Computed values

r²SCAN run on monoclinic Cu2HgGeSe2S2 in C2, No. 5, (001)-oriented surface, terminated by a half layer of Hg, with Se beneath finished: surface energy = 0.42 J/m2
r²SCAN run on triclinic Ca2MgAl2Si3O12 in P-1, No. 2, (001)-oriented surface, O-terminated, with O and O beneath finished: surface energy = 1.30 J/m2
r²SCAN run on orthorhombic V in Pmma, No. 51, (110)-oriented surface, terminated by a half layer of V, with V beneath finished: surface energy = 2.84 J/m2; vs measured: V (bcc, Im-3m): mean surface energy 2.5 J/m²
r2SCAN+rVV10 run on chalcostibite CuSbS2, (010)-oriented surface, CuSbS2-terminated, with CuSbS2 beneath finished: surface energy = 0.48 J/m2
r2SCAN+rVV10 run on monoclinic Zn3Sb2 in C2/m, No. 12, (110)-oriented surface, Sb-terminated, with Zn beneath finished: surface energy = 0.49 J/m2
r2SCAN+rVV10 run on monoclinic V3(P2S6)2 in C2, No. 5, (101)-oriented surface, terminated by 2 P, with 2 S beneath finished: surface energy = 0.57 J/m2
r²SCAN run on monoclinic Na6ZnSn2 in C2/m, No. 12, (010)-oriented surface, Na6ZnSn2-terminated, with Na6ZnSn2 beneath finished: surface energy = 0.42 J/m2
r²SCAN run on Nb5Ge3 in I4/mcm, (101) surface, ending in Nb over Ge finished: surface energy = 1.94 J/m2